{"compound": "monoclinic HfSbTe4", "space_group": "C2/m", "system": "2D sheet, number of layers: 2", "method": "DFT (LDA)", "E_vac − EF [eV]": 5.33}
{"compound": "tetragonal FePt4Pd4", "space_group": "I4/mmm", "system": "(1 0 0) surface, t_film = 8.2 Å", "method": "DFT (PBEsol)", "E_vac − EF [eV]": 5.12}
{"compound": "Hf5PtZn4", "space_group": "P4/mmm", "system": "(101) surface, 12.9 Å film", "method": "DFT (r2SCAN)", "E_vac − EF [eV]": 4.07}
{"compound": "Mg4Rh2SnGe", "space_group": "P-6m2", "system": "(11-20) surface, 6.6 Å film", "method": "hybrid DFT (HSE06)", "E_vac − EF [eV]": 4.11}
{"compound": "trigonal Y2RhZn6", "space_group": "P-3m1", "system": "(11-20) surface, t_film = 8.4 Å", "method": "DFT (r2SCAN)", "E_vac − EF [eV]": 4.15}
{"compound": "tetragonal ScNi5Al4", "space_group": "P4/mmm", "system": "(1 1 0) surface, t_film = 6.1 Å", "method": "DFT (PBEsol)", "E_vac − EF [eV]": 4.42}
{"compound": "HgP2", "space_group": "Cm", "system": "(11-20) surface, 8.3 Å film", "method": "HISS+SOC", "remark": "doubtful", "E_vac − EF [eV]": 4.80}
{"compound": "YHf2N3", "system": "thin (11-20)-oriented layer, ≈10-Å-thick layer with the outermost Y substituted by La, indices in the ordered crystal's lattice basis", "method": "DFT (r2SCAN)", "E_vac − EF [eV]": 2.70}
{"compound": "tetragonal LaIr2GeSi", "space_group": "I4mm", "system": "(1 0 0) surface, t_film = 12.4 Å", "method": "vdW-DF3-opt2", "E_vac − EF [eV]": 4.34}
{"compound": "TiW2NbO8", "space_group": "Cmm2", "system": "(010) surface, 3.4 Å film", "method": "DFT (r2SCAN)", "E_vac − EF [eV]": 5.07}
{"compound": "rhombohedral CaMgAu2", "space_group": "R-3m", "system": "(11-20) surface, t_film = 9.3 Å", "method": "DFT (PBEsol)", "E_vac − EF [eV]": 3.65}
{"compound": "orthorhombic CrRu3", "space_group": "Imm2", "system": "(1 0 0) surface, t_film = 4.0 Å", "method": "HISS", "E_vac − EF [eV]": 4.24}
{"compound": "rhombohedral MoGeO2", "space_group": "R-3m", "system": "(11-20) surface, t_film = 4.2 Å", "method": "BLYP", "E_vac − EF [eV]": 3.40}
{"compound": "tetragonal Co3Pt2Al", "space_group": "P4/mmm", "system": "(1 0 1) surface, t_film = 10.4 Å", "method": "hybrid DFT (HSE06)", "E_vac − EF [eV]": 4.46}
{"compound": "La3Ag2Al4", "system": "thin (001)-oriented layer, ≈8-Å-thick layer with the outermost Al substituted by Zn, indices in the ordered crystal's lattice basis", "method": "hybrid DFT (HSE06)", "E_vac − EF [eV]": 3.00}
{"compound": "rhombohedral IrCo7", "space_group": "R-3m", "system": "(11-20) surface, t_film = 3.8 Å", "method": "DFT (PBEsol)", "E_vac − EF [eV]": 4.56}